Calculated properties

rev-vdW-DF2 run on GeCl3 (R-3) finished: median energy of optical excitations = 8.134 eV
r²SCAN run on monoclinic Lu6 Se5 (C2/m, No. 12) finished: lattice parameter a = 6.806 angstrom, length of lattice vector b = 11.78 angstrom, unit-cell parameter c = 6.793 angstrom, density = 9.385 g cm⁻³, average distance from each atom to its closest neighbor = 2.784 angstrom, angle β between the conventional lattice vectors a and c = 110.1 degrees